Simulation summary

PBEsol run on Cr5Al (Cmmm), (100) surface, 8.2 Å film (remark: doubtful) finished: mean distance to the nearest neighbour = 2.432 Å, distance between the film's outermost nuclei = 6.500 Å, shortest distance between two atoms = 2.384 Å
r²SCAN run on AcCoO6Os (P312, No. 149), neutral V_O defect, 27-atom cell (remark: doubtful: the cells may be in different spin or electronic states, so their differences needn't come from the stated change) finished: spin polarisation near the Fermi level = 7.45 %, net spin moment of the cell = 2.137 μB
PBEsol run on Ba2MgZn3Al4 (P-4m2), neutral Al vacancy (site 1 of 3), 30-atom cell finished: density of states within about 0.4 eV of the Fermi level = 0.565 states/eV per atom
HSE06 run on As2BaIr, (001) surface slab, about 11 Å thick (on the ordered crystal's own axes) finished: work function = 3.37 eV
rVV10 run on Hf2Se5SnTe (Cm, No. 8), neutral Sn_Hf defect (next to 5 Se and 1 Te), 27-atom cell finished: density of states within about 0.4 eV of the Fermi level = 0.304 states/eV per atom
PET-MAD-S 1.6 (machine-learned potential) run on AgFr2I6Tl (Fm-3m, No. 225), Cd_Tl defect, 1 in 4 finished: substitution energy = -0.49 eV
HSE06 run on Ga2PSb, (010) surface slab, about 7 Å thick ({11-20} on the underlying hexagonal axes), with In for the outermost Ga finished: work function = 4.24 eV
r²SCAN run on Zn7S4Te3 (R3m), neutral S vacancy (site 2 of 4), 42-atom cell finished: mean outward shift of the defect site's first shell of neighbours = -0.139 Å, largest shift of a host atom = 0.704 Å
r²SCAN run on hcp cobalt (P63/mmc, No. 194), Re_Co defect, 1 in 36 (remark: doubtful: it includes the strain energy of another functional's geometry) finished: substitution energy = 1.31 eV
r²SCAN run on AuBi5Ca8 (I-4, No. 82), neutral Bi_Ca defect (site 2 of 2), 28-atom cell, from the pure elements (remark: doubtful: it includes the strain energy of another functional's geometry) finished: formation energy = 2.35 eV
LDA run on (101) cadmium sulphide surface (P42/mnm, No. 136), 10.7 Å film finished: electron affinity = 4.68 eV; vs observed: CdS (P63mc): electron affinity 4.5 eV (n-type)
MS-PBEl run on Li2ZnSi (P63/mmc), (0001) surface, 8.1 Å film (remark: doubtful) finished: work function = 2.08 eV
HSE06 run on S5SeSr6 (C2/m, No. 12), Sc_Sr defect (site 1 of 2), 1 in 24 (remark: doubtful) finished: substitution energy = 1.70 eV
r²SCAN run on Ga2PtRu (P4/mmm, No. 123), neutral V_Ru defect, 32-atom cell (remark: doubtful: the result may have an error that comes from the set-up or the analysis) finished: mean outward shift of the defect site's first shell of neighbours = -0.040 Å
r2SCAN+rVV10 run on Cd2S2SeZn (Cm, No. 8), neutral V_S defect (next to 4 Cd), 24-atom cell, from the pure elements (remark: doubtful: it includes the strain energy of another functional's geometry) finished: formation energy = 2.91 eV
r²SCAN run on (101) AuIn4Rh surface (P4/mmm, No. 123), 3.7 Å film finished: surface energy = 0.75 J/m²
PET-OMAD-S+D3(BJ) (machine-learned potential) run on Cd4S4TeZn (R3m, No. 160) finished: lowest optical phonon at the zone centre (negative if imaginary) = 21.09 cm⁻¹
r²SCAN run on Ni3AuC (Pm-3m) finished: lattice constant a = 3.810 Å
PBEsol run on AlFe3Y2 (P63/mmc, No. 194) finished: lowest optical phonon at the zone centre (negative if imaginary) = 79.57 cm⁻¹
mBEEF run on chalcopyrite copper gallium sulfide, Sn_Ga defect, 1 in 8 finished: calculated gap between filled and empty levels = 0.000 eV
SevenNet-l3i5+D3(BJ) (machine-learned potential) run on NiSb7Te6 (Cm, No. 8), far pair (remark: doubtful) finished: interaction energy of the pair (negative for attraction) = -0.283 eV
r²SCAN run on Cd3HgSe4 (Pmn21, No. 31) finished: lattice constant a = 8.693 Å, lattice constant b = 7.528 Å, lattice constant c = 7.100 Å
r2SCAN-L run on WMoSSe3, sheet (remark: doubtful) finished: ionization energy = 5.58 eV
HSE06 run on tetragonal diplatinum silicide finished: density of states within about 0.4 eV of the Fermi level = 0.221 states/eV per atom
rVV10 run on AsITe (P21/m, No. 11), isolated sheet, 2 layers finished: calculated band gap = 1.04 eV
r2SCAN-L run on (010) GaPSbSr2 surface (P21/m, No. 11), 8.8 Å film finished: ionization energy = 3.92 eV
r²SCAN run on (11-20) PPtY surface (P-6m2, No. 187), 10.2 Å film finished: work function = 4.07 eV
PBEsol run on Au2BrI, Zn_Au defect in a sheet, 25% Zn (remark: doubtful) finished: work function = 4.67 eV
PBEsol run on NaO6Ru2Sr (Pmc21, No. 26), neutral V_Sr defect, 40-atom cell (remark: doubtful) finished: density of states within about 0.4 eV of the Fermi level = 0.708 states/eV per atom, spin polarisation near the Fermi level = 15.33 %, net spin moment of the cell = 8.328 μB
SOGGA run on Ba2GeMg4Sn3 (P-4m2, No. 115), neutral V_Sn defect (4-fold site), 30-atom cell, from the pure elements (remark: doubtful: it includes the strain energy of another functional's geometry) finished: formation energy = 1.05 eV
HSE06 run on RhSb, (001) surface slab, about 10 Å thick (remark: doubtful) finished: density of states within about 0.2 eV of the Fermi level = 0.291 states/eV per atom
r²SCAN run on CaPb2S4Sn (P2/m, No. 10) finished: elastic Debye temperature = 270.8 K